Relaxed structures from a DFT study of interstitial O near the interface of orthorhombic Hf0.5Zr0.5O2(100) on amorphous SiO2

They can include metastable forms and reference structures, such as a clean host or a free molecule. Learned potentials proposed many of the starting structures, and made any amorphous part.

A periodic cell (Hf25O175Si37Zr25), relaxed in r2SCAN:
262
Lattice="11.3069 0 0 0.0483 11.343 0 0 0 25.8547" pbc="T T T"
O 9.703 8.018 0.01
O 11.187 10.299 0.023
O 6.766 1.054 0.159
O 2.888 6.008 0.169
O 4.967 7.645 0.19
O 7.282 8.844 0.237
O 9.328 1.881 0.254
O 0.339 6.786 0.326
O 4.927 4.118 0.373
O 2.45 10.913 0.353
Zr 2.466 1.852 0.939
Zr 9.114 4.138 0.918
Hf 1.082 4.956 0.902
Hf 3.571 9.298 1.031
Zr 4.701 5.84 1.248
Zr 11.317 8.638 1.181
Zr 6.87 10.682 1.288
Hf 10.478 0.643 1.421
Hf 5.955 2.781 1.355
Hf 8.26 7.422 1.409
O 8.853 10.731 1.744
O 4.302 1.625 1.751
O 10.914 3.658 1.767
O 6.629 6.207 1.84
O 1.878 8.395 1.844
O 0.939 1.185 2.435
O 7.735 3.329 2.416
O 2.065 3.448 2.395
O 5.334 10.109 2.397
O 8.928 5.634 2.571
O 4.2 7.944 2.62
O 9.954 7.944 2.569
O 6.534 1.026 2.743
O 3.315 5.579 2.67
O 11.126 10.265 2.703
O 0.719 5.963 2.913
O 5.333 4.001 3.003
O 7.516 8.716 2.951
O 3.025 10.888 2.962
O 9.808 1.62 3.112
Zr 2.472 7.225 3.534
Zr 4.63 0.541 3.608
Zr 0.273 2.941 3.589
Zr 7.089 5.121 3.646
Zr 9.339 9.719 3.733
Hf 5.667 8.592 3.949
Hf 7.984 1.825 4.029
Hf 3.463 4.073 4.028
Hf 10.332 6.312 4.014
Hf 1.285 11.108 3.952
O 3.498 2.02 4.443
O 5.85 6.521 4.446
O 1.877 9.145 4.387
O 10.282 4.227 4.482
O 0.817 8.159 4.479
O 8.152 11.109 4.538
O 0.481 1.387 5.047
O 5.058 10.345 4.999
O 7.308 3.567 5.068
O 2.728 5.834 5.135
O 9.529 8.13 5.095
O 1.69 3.594 5.222
O 8.469 5.849 5.203
O 6.193 1.297 5.334
O 4.044 8.054 5.286
O 10.86 10.364 5.28
O 4.691 4.257 5.717
O 6.95 8.823 5.672
O 2.525 11.206 5.715
O 9.16 2.02 5.786
O 11.287 6.375 5.849
Zr 2.313 1.857 6.311
Zr 9.12 4.111 6.301
Zr 4.577 6.345 6.298
Zr 6.851 10.885 6.288
Zr 11.297 8.593 6.397
Hf 10.371 0.638 6.618
Hf 8.098 7.433 6.584
Hf 3.614 9.685 6.551
Hf 5.88 2.884 6.668
Hf 1.347 5.133 6.677
O 6.431 6.238 7.111
O 1.902 8.534 7.07
O 4.146 1.781 7.196
O 10.953 3.92 7.172
O 8.691 10.82 7.159
O 0.829 1.131 7.614
O 5.37 10.252 7.627
O 7.635 3.442 7.735
O 3.143 5.666 7.712
O 9.844 7.962 7.69
O 8.778 5.696 7.851
O 4.252 8.004 7.876
O 11.015 10.225 7.865
O 6.531 1.163 7.983
O 1.985 3.411 7.957
O 7.486 8.592 8.322
O 9.763 1.729 8.447
O 5.246 3.973 8.427
O 0.743 6.288 8.367
O 3.045 10.808 8.362
Zr 6.942 5.233 8.928
Zr 2.503 7.447 8.891
Zr 9.179 9.768 8.923
Zr 4.732 0.646 8.952
Zr 0.165 2.887 8.973
Hf 10.198 6.427 9.209
Hf 1.214 10.849 9.16
Hf 5.68 8.725 9.283
Hf 7.925 1.948 9.362
Hf 3.427 4.061 9.357
O 1.197 8.788 9.64
O 5.688 6.627 9.685
O 10.296 4.366 9.83
O 3.517 1.979 9.982
O 8.244 11.293 9.967
O 0.62 1.227 10.142
O 9.6 8.173 10.25
O 2.724 5.847 10.271
O 5.153 10.48 10.252
O 7.298 3.723 10.432
O 8.405 5.997 10.42
O 10.696 10.404 10.39
O 6.176 1.481 10.641
O 1.6 3.565 10.646
O 3.886 8.225 10.559
O 7.02 8.968 10.942
O 11.304 6.563 11.037
O 4.656 4.312 11.062
O 2.261 10.855 11.131
O 9.161 2.222 11.163
Zr 2.186 1.578 11.53
Zr 9.039 4.299 11.522
Zr 4.457 6.426 11.463
Zr 0.135 8.689 11.458
Hf 10.018 0.441 11.702
Zr 6.746 10.983 11.685
Hf 1.236 5.288 11.871
Hf 8.236 7.588 11.851
Hf 5.908 3.065 12.125
O 6.389 6.404 12.169
O 1.833 8.244 12.293
Hf 3.36 9.527 12.316
O 10.869 4.012 12.533
O 0.283 1.504 12.646
O 8.477 11.121 12.594
O 3.011 5.829 12.855
O 9.894 8.215 12.897
O 3.487 1.015 12.974
O 8.784 5.838 13.014
O 10.996 10.357 12.972
O 5.173 10.406 13.097
O 6.102 1.287 13.156
O 7.457 3.835 13.247
O 4.619 7.772 13.198
O 1.904 3.303 13.283
Si 0.291 2.901 13.437
O 7.293 8.322 13.544
O 4.544 3.445 13.597
Si 6.11 7.27 13.586
Si 4.806 0.522 13.794
O 0.8 5.872 13.798
Si 10.348 9.304 14.036
Si 7.817 5.181 14.165
O 2.706 9.884 14.178
Si 2.28 6.14 14.345
Si 3.171 3.528 14.402
O 6.494 6.054 14.634
O 0.315 8.729 14.835
O 11.057 2.716 14.898
O 9.214 9.623 15.145
O 2.894 4.902 15.199
O 2.55 7.461 15.208
Si 1.886 8.945 15.188
O 4.765 0.678 15.42
O 2.86 2.359 15.485
O 8.701 4.992 15.5
O 0.375 0.295 15.977
Si 11.079 1.77 16.208
Si 4.103 1.837 16.376
O 9.538 7.36 16.45
O 5.055 3.161 16.542
O 9.523 1.573 16.595
Si 9.23 8.949 16.635
Si 9.426 5.774 16.733
O 1.806 9.559 16.706
O 10.818 5.006 17.057
Si 0.566 10.498 17.149
O 0.556 2.623 17.336
O 7.503 3.075 17.305
O 7.804 9.143 17.431
O 10.469 9.687 17.401
Si 6.046 3.583 17.75
Si 8.699 2.163 17.849
O 3.678 1.396 17.882
Si 11.087 3.805 18.13
O 8.65 5.578 18.121
O 6.108 5.158 18.152
O 0.879 11.33 18.505
O 8.072 0.927 18.663
O 9.731 3.088 18.704
Si 7.089 8.91 18.897
O 5.578 2.741 19.047
Si 7.349 5.808 19.013
O 5.473 9.055 19.171
Si 4.267 1.845 19.345
O 7.322 7.378 19.313
O 0.66 4.324 19.352
O 1.279 6.901 19.688
O 7.798 9.952 19.91
Si 8.446 0.061 19.971
Si 0.318 10.949 19.972
O 4.729 0.529 20.135
O 0.553 9.371 20.084
O 10.07 11.253 20.082
O 3.308 2.66 20.384
O 7.491 5.049 20.426
Si 1.163 5.437 20.377
O 3.092 8.734 20.389
Si 1.561 8.236 20.568
Si 4.699 8.788 20.595
O 2.633 5.098 20.922
O 0.992 0.447 21.127
O 7.972 0.891 21.247
O 5.09 4.381 21.181
O 5.193 7.432 21.338
Si 3.584 3.911 21.416
Si 4.698 0.15 21.715
Si 6.59 4.614 21.692
O 0.187 5.532 21.671
O 5.08 9.925 21.691
O 1.115 7.939 22.102
O 7.207 3.25 22.272
O 3.267 0.401 22.357
Si 7.236 1.654 22.427
Si 1.699 0.653 22.547
O 5.749 1.04 22.559
O 6.513 5.769 22.83
Si 0.473 6.63 22.835
Si 5.475 7.016 22.883
O 3.409 3.666 23.014
O 1.417 2.138 23.128
O 4.102 6.661 23.646
O 10.421 6.816 23.681
O 6.184 8.223 23.726
O 1.225 10.929 23.66
O 8.105 1.384 23.77
O 1.623 6.196 23.87
Si 2.536 2.844 24.109
Si 2.843 6.934 24.664
O 3.333 1.723 24.941
O 2.681 8.47 25.14
Si 5.904 8.685 25.232
Si 1.145 11.12 25.248
Si 7.946 1.894 25.268
Si 10.201 6.471 25.265
O 1.901 3.584 25.455
O 10.687 4.81 25.481
O 7.46 3.402 25.616
O 5.223 10.103 25.625
O 0.619 1.247 25.774
O 8.653 5.929 25.805

A periodic cell (Hf25O175Si37Zr25), relaxed in r2SCAN:
262
Lattice="11.3069 0 0 0.0483 11.343 0 0 0 25.8547" pbc="T T T"
O 11.184 10.233 0.036
O 6.743 1.066 0.146
O 2.905 5.971 0.086
O 4.964 7.607 0.149
O 7.275 8.849 0.217
O 9.325 1.883 0.268
O 4.971 4.188 0.323
O 0.339 6.735 0.299
O 2.447 10.841 0.35
Zr 9.144 4.122 0.937
Hf 3.513 9.156 0.915
Hf 1.144 4.961 0.966
Zr 2.465 1.705 1.085
Zr 11.271 8.562 1.194
Hf 5.969 2.855 1.306
Zr 4.643 5.843 1.289
Zr 6.785 10.687 1.274
Hf 10.433 0.579 1.401
Hf 8.22 7.4 1.377
O 1.86 8.211 1.746
O 8.757 10.735 1.722
O 4.368 1.729 1.805
O 10.938 3.729 1.839
O 6.596 6.229 1.847
O 7.696 3.386 2.425
O 0.801 1.081 2.46
O 2.043 3.316 2.514
O 5.235 10.228 2.462
O 3.093 5.558 2.57
O 8.891 5.635 2.583
O 4.204 7.874 2.59
O 9.863 7.931 2.56
O 6.61 1.082 2.718
O 10.981 10.205 2.677
O 2.667 10.104 2.811
O 7.417 8.744 2.912
O 5.273 4.136 2.96
O 0.665 6.121 2.963
O 2.928 0.157 3.053
O 9.764 1.643 3.086
Zr 0.242 2.864 3.619
Zr 7.057 5.167 3.647
Zr 2.41 7.34 3.581
Zr 4.853 0.698 3.711
Zr 9.211 9.712 3.707
Hf 5.597 8.659 3.941
Hf 8.009 1.878 4.03
Hf 3.423 4.113 4.012
Hf 10.288 6.324 4.022
Hf 1.138 10.869 4.021
O 3.624 2.088 4.543
O 10.297 4.249 4.517
O 5.818 6.598 4.463
O 1.131 8.725 4.469
O 8.086 11.14 4.537
O 5.032 10.419 5.042
O 0.49 1.326 5.058
O 7.293 3.601 5.062
O 2.751 5.849 5.093
O 9.536 8.129 5.061
O 1.685 3.576 5.242
O 8.454 5.867 5.228
O 3.911 8.144 5.223
O 6.21 1.342 5.339
O 10.709 10.418 5.271
O 4.706 4.328 5.714
O 6.938 8.859 5.657
O 2.418 11.069 5.707
O 9.173 2.05 5.783
O 0.135 6.514 5.755
Zr 2.314 1.82 6.281
Zr 9.105 4.128 6.311
Zr 4.573 6.402 6.264
Zr 0.059 8.633 6.281
Zr 6.867 10.912 6.316
Hf 10.374 0.67 6.635
Hf 8.103 7.465 6.589
Hf 3.639 9.722 6.615
Hf 5.846 2.938 6.673
Hf 1.361 5.156 6.66
O 6.42 6.27 7.112
O 1.921 8.572 7.114
O 4.143 1.764 7.197
O 10.952 3.996 7.175
O 8.687 10.864 7.178
O 0.836 1.158 7.62
O 9.875 7.984 7.65
O 7.617 3.47 7.728
O 3.145 5.694 7.685
O 5.401 10.272 7.672
O 8.773 5.726 7.849
O 11.036 10.246 7.834
O 1.999 3.42 7.945
O 4.278 8.02 7.85
O 6.535 1.192 7.986
O 7.502 8.613 8.318
O 9.768 1.78 8.44
O 5.233 3.984 8.429
O 0.753 6.29 8.355
O 3.06 10.848 8.375
Zr 6.94 5.26 8.924
Zr 2.506 7.464 8.878
Zr 9.218 9.771 8.901
Zr 4.752 0.678 8.977
Zr 0.182 2.921 8.967
Hf 10.209 6.456 9.187
Hf 1.215 10.863 9.153
Hf 5.693 8.746 9.297
Hf 7.932 1.966 9.363
Hf 3.418 4.077 9.359
O 1.205 8.8 9.645
O 5.69 6.65 9.685
O 10.301 4.391 9.826
O 3.527 2.004 9.999
O 8.28 11.313 9.976
O 0.626 1.247 10.129
O 9.606 8.191 10.24
O 2.726 5.862 10.265
O 5.146 10.499 10.276
O 7.298 3.742 10.423
O 8.407 6.019 10.41
O 10.712 10.418 10.374
O 3.89 8.244 10.545
O 6.186 1.493 10.645
O 1.599 3.584 10.64
O 7.025 8.988 10.941
O 11.31 6.585 11.027
O 4.66 4.335 11.062
O 2.256 10.868 11.13
O 9.161 2.244 11.162
Zr 2.181 1.585 11.532
Zr 9.042 4.32 11.509
Zr 4.455 6.444 11.46
Zr 0.148 8.706 11.455
Hf 10.004 0.453 11.683
Zr 6.749 10.998 11.699
Hf 8.244 7.602 11.845
Hf 1.234 5.308 11.867
Hf 5.905 3.083 12.127
O 6.391 6.423 12.163
O 1.845 8.262 12.293
Hf 3.366 9.551 12.316
O 10.87 4.032 12.526
O 0.273 1.518 12.628
O 8.477 11.145 12.607
O 3.012 5.844 12.852
O 9.9 8.227 12.89
O 3.478 1.01 12.979
O 8.785 5.853 13.009
O 10.992 10.372 12.959
O 5.182 10.418 13.112
O 6.09 1.304 13.16
O 7.451 3.853 13.243
O 4.622 7.791 13.191
O 1.9 3.308 13.283
Si 0.284 2.911 13.425
O 7.297 8.341 13.535
O 4.535 3.451 13.595
Si 6.114 7.29 13.578
Si 4.8 0.532 13.806
O 0.8 5.89 13.793
Si 10.35 9.319 14.029
Si 7.817 5.197 14.161
O 2.711 9.898 14.18
Si 2.281 6.155 14.343
Si 3.164 3.536 14.405
O 6.497 6.075 14.629
O 0.319 8.748 14.827
O 11.044 2.719 14.882
O 9.217 9.629 15.139
O 2.889 4.914 15.196
O 2.55 7.476 15.208
Si 1.888 8.961 15.189
O 4.753 0.684 15.433
O 2.859 2.372 15.494
O 8.698 4.996 15.496
O 0.363 0.3 15.975
Si 11.073 1.779 16.196
Si 4.093 1.842 16.393
O 9.536 7.363 16.45
O 9.518 1.599 16.595
O 5.062 3.152 16.557
Si 9.23 8.953 16.628
Si 9.423 5.775 16.732
O 1.801 9.575 16.708
O 10.82 5.017 17.056
Si 0.557 10.51 17.155
O 0.567 2.632 17.31
O 7.5 3.066 17.363
O 7.802 9.149 17.418
O 10.464 9.692 17.402
Si 6.037 3.577 17.776
O 3.658 1.415 17.903
Si 8.721 2.169 17.875
Si 11.112 3.812 18.118
O 6.093 5.159 18.148
O 8.641 5.568 18.114
O 0.809 0.006 18.51
O 8.134 0.913 18.687
O 9.764 3.097 18.713
Si 7.1 8.909 18.888
Si 7.339 5.803 19.004
O 5.549 2.752 19.078
O 5.487 9.07 19.166
O 0.723 4.321 19.318
O 7.325 7.374 19.294
Si 4.243 1.847 19.377
O 1.367 6.88 19.692
O 7.83 9.931 19.904
Si 8.481 0.036 19.993
Si 0.349 10.938 19.991
O 4.704 0.519 20.15
O 0.608 9.36 20.053
O 10.101 11.216 20.155
O 7.463 5.031 20.411
Si 1.19 5.418 20.375
O 3.125 8.736 20.436
O 3.299 2.637 20.45
Si 1.595 8.223 20.576
Si 4.734 8.793 20.599
O 2.611 5.05 21.021
O 1.042 0.426 21.144
O 7.975 0.859 21.26
O 5.078 4.344 21.262
O 5.248 7.428 21.307
Si 3.573 3.869 21.511
O 0.138 5.537 21.606
Si 4.711 0.143 21.731
Si 6.599 4.592 21.701
O 5.13 9.924 21.695
O 1.087 7.925 22.092
O 7.25 3.238 22.266
O 3.291 0.357 22.416
Si 7.253 1.642 22.433
Si 1.72 0.619 22.585
O 5.755 1.056 22.561
O 6.553 5.763 22.823
Si 0.443 6.599 22.799
Si 5.501 6.997 22.852
O 3.413 3.606 23.11
O 1.438 2.086 23.21
O 4.105 6.628 23.563
O 10.405 6.76 23.67
O 6.186 8.21 23.706
O 1.22 10.878 23.671
O 8.118 1.364 23.777
O 1.612 6.124 23.796
Si 2.539 2.789 24.224
Si 2.838 6.862 24.571
O 2.664 8.406 25.034
O 3.331 1.67 25.065
Si 5.905 8.659 25.212
Si 7.949 1.888 25.27
Si 10.206 6.407 25.256
Si 1.13 11.071 25.258
O 10.694 4.761 25.494
O 7.481 3.403 25.601
O 1.901 3.531 25.57
O 5.198 10.063 25.627
O 0.609 1.187 25.8
O 8.65 5.892 25.811
O 9.701 7.967 25.849

A periodic cell (Hf25O175Si37Zr25), relaxed in r2SCAN:
262
Lattice="11.3069 0 0 0.0483 11.343 0 0 0 25.8547" pbc="T T T"
O 11.142 10.284 0.012
O 2.876 5.912 0.116
O 6.724 0.895 0.171
O 7.248 8.753 0.213
O 9.264 1.822 0.267
O 0.283 6.737 0.319
O 2.379 10.953 0.346
O 4.688 3.804 0.436
Hf 1.05 4.914 0.838
Zr 2.459 1.859 0.909
Zr 9.072 4.053 0.926
Zr 11.245 8.597 1.15
Zr 4.67 5.649 1.167
Hf 3.425 9.447 1.248
Zr 6.816 10.52 1.313
Hf 5.913 2.633 1.389
Hf 8.188 7.314 1.377
Hf 10.459 0.617 1.451
O 4.242 1.442 1.765
O 10.892 3.618 1.775
O 6.637 5.984 1.83
O 8.792 10.709 1.765
O 4.597 7.778 1.899
O 1.769 8.352 1.905
O 7.715 3.258 2.442
O 2.054 3.466 2.38
O 0.949 1.119 2.458
O 5.315 10.11 2.534
O 8.907 5.557 2.579
O 9.897 7.89 2.553
O 3.317 5.691 2.715
O 11.048 10.23 2.683
O 6.477 1.011 2.783
O 0.632 5.976 2.896
O 7.476 8.668 2.913
O 5.297 3.938 2.998
O 2.971 10.753 2.995
O 9.803 1.596 3.134
O 3.893 8.171 3.113
Zr 0.291 2.877 3.59
Zr 7.042 5.066 3.646
Zr 4.616 0.507 3.673
Zr 2.098 7.144 3.699
Zr 9.277 9.691 3.71
Hf 7.965 1.798 4.029
Hf 3.466 4.107 4.003
Hf 10.221 6.27 4.021
Hf 1.25 10.922 3.997
Hf 5.712 8.585 4.062
O 3.487 2.009 4.443
O 5.866 6.534 4.447
O 10.324 4.218 4.525
O 1.297 8.857 4.523
O 8.097 11.082 4.534
O 0.515 1.318 5.042
O 7.317 3.539 5.082
O 9.596 8.079 5.062
O 5.079 10.359 5.097
O 1.694 3.59 5.211
O 2.811 5.813 5.168
O 8.493 5.821 5.243
O 10.724 10.397 5.276
O 6.191 1.3 5.357
O 4.12 8.088 5.48
O 0.347 6.574 5.559
O 4.727 4.252 5.703
O 7.029 8.837 5.683
O 2.506 11.111 5.716
O 9.168 2.002 5.786
Zr 2.332 1.827 6.282
Zr 9.121 4.061 6.323
Zr 4.616 6.336 6.346
Zr 0.109 8.661 6.275
Zr 6.876 10.915 6.323
Hf 10.393 0.646 6.628
Hf 8.162 7.436 6.622
Hf 5.88 2.888 6.681
Hf 1.404 5.145 6.673
Hf 3.68 9.7 6.662
O 6.475 6.261 7.131
O 1.945 8.583 7.15
O 4.16 1.752 7.198
O 10.978 4.009 7.163
O 8.708 10.848 7.194
O 0.853 1.152 7.612
O 9.932 7.962 7.644
O 7.642 3.448 7.75
O 3.167 5.672 7.73
O 5.445 10.242 7.706
O 11.064 10.237 7.841
O 2.021 3.418 7.939
O 8.81 5.702 7.865
O 6.554 1.176 8.003
O 4.276 8.012 7.988
O 0.758 6.299 8.309
O 9.791 1.784 8.436
O 5.257 3.991 8.427
O 7.546 8.572 8.351
O 3.09 10.85 8.414
Zr 6.971 5.244 8.946
Zr 2.516 7.46 8.923
Zr 9.241 9.763 8.911
Zr 4.771 0.662 8.996
Zr 0.205 2.911 8.966
Hf 10.234 6.447 9.201
Hf 1.239 10.859 9.163
Hf 5.727 8.731 9.334
Hf 7.958 1.952 9.377
Hf 3.448 4.07 9.374
O 5.731 6.63 9.72
O 1.23 8.806 9.671
O 10.333 4.383 9.834
O 3.553 1.999 10.007
O 8.307 11.301 9.988
O 0.651 1.244 10.13
O 2.749 5.853 10.287
O 9.633 8.181 10.252
O 5.172 10.491 10.301
O 7.322 3.73 10.439
O 8.439 6.006 10.429
O 10.735 10.415 10.383
O 1.622 3.576 10.637
O 3.924 8.233 10.616
O 6.213 1.485 10.659
O 0.047 6.58 11.02
O 7.057 8.983 10.977
O 4.683 4.322 11.07
O 2.273 10.865 11.149
O 9.189 2.235 11.165
Zr 2.204 1.58 11.538
Zr 9.067 4.309 11.523
Zr 4.485 6.433 11.494
Zr 0.167 8.704 11.473
Hf 10.026 0.445 11.695
Zr 6.771 10.992 11.719
Hf 1.258 5.296 11.877
Hf 8.267 7.589 11.867
Hf 5.931 3.075 12.139
O 6.418 6.409 12.192
O 1.856 8.265 12.32
Hf 3.387 9.545 12.335
O 10.892 4.022 12.53
O 0.297 1.51 12.637
O 8.499 11.149 12.624
O 3.026 5.841 12.867
O 9.922 8.216 12.903
O 3.505 1.009 12.98
O 8.813 5.838 13.026
O 11.006 10.364 12.97
O 5.205 10.411 13.13
O 6.114 1.299 13.172
O 4.648 7.77 13.237
O 1.918 3.314 13.274
O 7.48 3.838 13.256
Si 0.305 2.905 13.433
O 4.555 3.456 13.598
Si 6.142 7.272 13.612
O 7.328 8.32 13.564
Si 4.822 0.529 13.813
O 0.812 5.887 13.797
Si 10.362 9.314 14.042
Si 7.847 5.18 14.179
O 2.732 9.896 14.2
Si 3.179 3.542 14.4
Si 2.288 6.155 14.355
O 6.526 6.052 14.654
O 0.329 8.747 14.842
O 11.064 2.723 14.89
O 9.219 9.628 15.14
O 2.897 4.911 15.203
O 2.555 7.471 15.225
Si 1.9 8.959 15.204
O 4.774 0.697 15.435
O 2.855 2.364 15.467
O 8.728 4.986 15.513
O 0.356 0.301 15.973
Si 11.063 1.778 16.202
Si 4.091 1.857 16.374
O 5.03 3.191 16.54
O 9.521 7.365 16.459
O 9.501 1.595 16.573
Si 9.218 8.957 16.633
O 1.805 9.578 16.718
Si 9.422 5.781 16.757
O 10.817 5.024 17.091
Si 0.551 10.507 17.148
O 0.537 2.627 17.333
O 7.479 3.098 17.291
O 7.789 9.167 17.418
O 10.46 9.689 17.396
Si 6.026 3.607 17.748
Si 8.672 2.177 17.829
O 3.644 1.421 17.869
Si 11.071 3.8 18.142
O 8.632 5.582 18.137
O 6.092 5.177 18.164
O 0.842 11.34 18.505
O 8.037 0.941 18.636
O 9.706 3.088 18.696
Si 7.048 8.931 18.873
O 5.554 2.753 19.036
Si 7.331 5.83 19.029
O 5.424 9.055 19.104
Si 4.237 1.865 19.329
O 7.313 7.406 19.297
O 0.638 4.291 19.379
O 1.213 6.881 19.68
O 7.714 9.992 19.898
Si 8.391 0.087 19.956
Si 0.26 10.934 19.958
O 4.69 0.54 20.102
O 0.497 9.357 20.054
O 10.012 11.238 20.062
O 3.038 8.714 20.345
O 3.275 2.672 20.369
Si 1.137 5.423 20.384
O 7.464 5.083 20.45
Si 1.506 8.224 20.547
Si 4.649 8.783 20.53
O 2.621 5.114 20.906
O 0.926 0.421 21.122
O 7.941 0.95 21.223
O 5.067 4.374 21.168
O 5.182 7.436 21.253
Si 3.56 3.92 21.401
O 5.02 9.924 21.623
Si 4.652 0.147 21.675
Si 6.55 4.645 21.711
O 0.183 5.505 21.693
O 1.05 7.939 22.083
O 3.218 0.388 22.322
O 7.161 3.278 22.307
Si 7.185 1.674 22.419
Si 1.653 0.64 22.526
O 5.7 1.043 22.521
O 6.43 5.81 22.832
Si 0.435 6.631 22.839
Si 5.402 7.077 22.828
O 3.374 3.662 22.997
O 1.368 2.134 23.082
O 3.955 6.758 23.473
O 6.082 8.337 23.626
O 10.361 6.768 23.667
O 1.178 10.935 23.658
O 8.03 1.359 23.77
O 1.558 6.257 23.918
Si 2.489 2.822 24.066
Si 2.846 6.938 24.673
O 3.256 1.675 24.892
Si 10.154 6.4 25.247
Si 5.858 8.458 25.22
Si 1.074 11.145 25.239
Si 7.873 1.794 25.29
O 2.779 8.419 25.301
O 1.842 3.556 25.402
O 10.648 4.743 25.462
O 7.352 3.288 25.675
O 5.337 7.013 25.657
O 0.551 1.262 25.789
O 8.616 5.833 25.794
O 5.101 9.786 25.81
O 9.636 7.938 25.851
